First-principles data

Si adatom on Si-terminated fluorite CoSi2(111), bulk-terminated, minimum-surface-energy termination / GGA-PBEsol (remark: the same calculation in r2SCAN missed its lab check on pure metals' adatoms; its lowest form is Si on Co's site plus Co adatom; this ideal face wouldn't be stable in equilibrium) / migration barrier 0.93 eV / migration barrier counted from the lowest metastable state on its path 0.83 eV